formula	space group	system	functional	result
LiFeS2O8	C2/m	at 4 GPa	DFT-PBEsol	average volume per atom 10.3 Å^3/atom
Cu2InAlO4	P-3m1	-	MACE-MPA-0 (machine-learned potential)	lowest Γ-point phonon frequency excluding acoustic modes (imaginary reported as negative) 48.40 cm^-1